DFT-PBEsol predicts that Ba2N2Br (space group C2/c) (-2.4% uniaxial strain along [100]) (remark: without LO-TO splitting) has a top optical phonon of 1314 cm⁻¹. SevenNet-l3i5 (machine-learned potential) predicts that trigonal Al3 As1 In1 N3 (space group P3m1, trigonal) (remark: doubtful: it relaxed to a cell whose proportions differ from the given one's by over 8%; without LO-TO splitting) has a top optical phonon of 615 cm⁻¹. MACE-MPA-0 (machine-learned potential) predicts that tetragonal bismuth copper oxysulfide (space group P4/nmm, tetragonal) (remark: without LO-TO splitting) has a top optical phonon of 405 cm⁻¹. DFT-PBEsol gives Sn4SSe3 (space group Pmmm) (on the lattice of Pb4SSe3) (remark: without LO-TO splitting) a top optical phonon of 156 cm⁻¹. EAM (force field) predicts that orthorhombic Ag5 Pd1 (space group Cmmm, orthorhombic) (biaxially strained by +2.4% in the (100) plane) (remark: without LO-TO splitting) has a top optical phonon of 175 cm⁻¹. PET-OMat-S (machine-learned potential) predicts that tetragonal Co1 Zr2 (space group I4/mmm, tetragonal) (remark: without LO-TO splitting) has a top optical phonon of 208 cm⁻¹. PBEsol0 gives trigonal Cs1 I3 K2 (space group P-3m1, trigonal) (remark: without LO-TO splitting) a top optical phonon of 125 cm⁻¹. DFT-HSE06 gives monoclinic Au2 F8 Li1 Na1 (space group C2/m, monoclinic) (biaxially strained by +3.6% in the (001) plane) (remark: without LO-TO splitting) a top optical phonon of 610 cm⁻¹.